Simulation summary

ordered ScTe₀.₅Se₁.₅ (space group P1), (010) biaxial strain, ε = -1.5%
functional: DFT (LDA)
V/N: 24 Å^3/atom

YMoN3 (space group Ama2), +1.5% biaxial strain in the (010) plane
functional: DFT-PBEsol
V/N: 15 Å^3/atom